At the HSE06 hybrid DFT level, orthorhombic Hg5S2Se2Te in C222 (remark: doubtful: it includes the strain energy of another functional's geometry) shows a total energy minus that of the Imm2 configuration in which 29% of pairs are unlike of 0.514 meV per atom.